Computed values

compound, system, theory, remark, "difference of the Hf 4f binding energy from that of gaseous HfF4 (the solid's counted from the Fermi level, and the gas's from the vacuum level) [eV]"
Mo(110)–monoclinic HfO2(010)–Mo(110) junction with O added at an areal density of 5.6 nm⁻², Hf atom (bonded to 6 O at 2.03 to 2.29 Å; 2.2 Å from the defect's centre; 3.2 Å into the monoclinic HfO2(010) from the electrode's outer plane) at an O vacancy (4.3 Å into the monoclinic HfO2(010) from the electrode's outer plane) in a stack, LAK ΔSCF on r2SCAN geometries, atoms' shifts narrowly missed their lab check; one small model of the interface; a lower structure may be missing; the oxide's binding energies are probably too high, -8.77